First-principles data

| Crystal | Symmetry | System | Theory | Remark | Result | observed |
|---|---|---|---|---|---|---|
| cubic perovskite BaMoO3 | No. 221 | -1% uniaxial strain along [111] | DFT (r2SCAN) | - | lattice constant a 4.033 Å; density 7.120 g/cm³; mean distance to the nearest neighbour 2.181 Å; shortest distance from Mo to its first shell of neighbours 2.017 Å; longest distance from Mo to its first shell of neighbours 2.017 Å; mean transverse strain 0.297 % | unstrained BaMoO3 (perovskite type, Pm-3m): a = 4.04 Å, density 7.079 g/cm³ (X-ray cell volume) |
| HfNi2Si2 | No. 139 | at 15 GPa | DFT (r2SCAN) | - | lattice constant a 3.626 Å; lattice constant c 9.476 Å; density 9.384 g/cm³; mean distance to the nearest neighbour 2.321 Å; shortest distance from Hf to its first shell of neighbours 2.798 Å; longest distance from Hf to its first shell of neighbours 2.983 Å | - |
| fcc aluminum | - | -2.4% uniaxial strain along [111] | DFT (r2SCAN) | doubtful: the k-mesh, or the interpolation on it, may be too coarse | lattice constant a 3.977 Å; density 2.852 g/cm³; mean distance to the nearest neighbour 2.784 Å; shortest distance from Al to its first shell of neighbours 2.784 Å; longest distance from Al to its first shell of neighbours 2.839 Å; mean transverse strain 0.526 % | unstrained Al (Fm-3m): a = 4.05 Å, density 2.7 g/cm³ (cast) |
| Ga3In2As4Sb | No. 8 | - | DFT (r2SCAN) | - | lattice constant a 13.84 Å; lattice constant b 4.199 Å; lattice constant c 10.28 Å; density 5.472 g/cm³; mean distance to the nearest neighbour 2.511 Å; β of the conventional cell 119.1 ° | - |